[DFT-r2SCAN] Ca9TeSe2C9 (P-62m): V/N = 19.6 Å^3/atom